{"compound": "AlAgZn intermetallic", "space_group": "#187", "system": "in the unit cell of MgAgZn", "method": "DFT (r2SCAN)", "softest optical mode frequency at q = 0 (negative if unstable) [1/cm]": -31.16}
{"compound": "Co3TlAl2", "space_group": "P4/mmm", "method": "DFT-PBEsol", "softest optical mode frequency at q = 0 (negative if unstable) [1/cm]": 85.13}
{"compound": "sodium cadmium phosphate (NaCdPO4)", "space_group": "#82", "method": "DFT-PBEsol", "softest optical mode frequency at q = 0 (negative if unstable) [1/cm]": 102.3, "mean clamped-ion dielectric constant": 2.603, "mean long-wavelength refractive index": 1.613, "extraordinary minus ordinary refractive index": 0.005}
{"compound": "SbF3", "space_group": "Ama2", "method": "PBEsol+D3(BJ)", "softest optical mode frequency at q = 0 (negative if unstable) [1/cm]": 72.28}
{"compound": "Zr3S2Se4", "space_group": "#164", "system": "(0001)-plane biaxial strain: +2%, cell clamped out of plane", "method": "rVV10+SOC", "softest optical mode frequency at q = 0 (negative if unstable) [1/cm]": 19.35}
{"compound": "beryllium zinc sulfide (BeZn2S3)", "space_group": "#44", "system": "under 9 GPa pressure", "method": "r²SCAN+D3(BJ)-ATM", "softest optical mode frequency at q = 0 (negative if unstable) [1/cm]": 87.32, "mean clamped-ion dielectric constant": 5.412, "mean long-wavelength refractive index": 2.326}
{"compound": "hexagonal tantalum disilicide", "system": "under 10 GPa pressure", "method": "DFT-PBEsol", "softest optical mode frequency at q = 0 (negative if unstable) [1/cm]": 109.4}
{"compound": "manganese iron boride (MnFeB2)", "space_group": "#38", "system": "+4.5% biaxial strain parallel to (001)", "method": "DFT (r2SCAN)", "remark": "doubtful", "softest optical mode frequency at q = 0 (negative if unstable) [1/cm]": 185.5}
{"compound": "Cd2STe", "space_group": "#31", "method": "PET-OMAD-S (machine-learned potential)", "softest optical mode frequency at q = 0 (negative if unstable) [1/cm]": 29.90}
{"compound": "Cu3AsS4", "space_group": "#215", "system": "-2% [110] uniaxial strain", "method": "DFT-PBEsol", "softest optical mode frequency at q = 0 (negative if unstable) [1/cm]": 78.09}
{"compound": "gamma-iron disilicide", "system": "+2.4% biaxial strain parallel to (001)", "method": "hybrid DFT (HSE06)", "softest optical mode frequency at q = 0 (negative if unstable) [1/cm]": 260.1}
{"compound": "Ti2Ag intermetallic", "space_group": "#139", "system": "+1% [100] uniaxial strain", "method": "DFT (LDA)", "softest optical mode frequency at q = 0 (negative if unstable) [1/cm]": 133.6}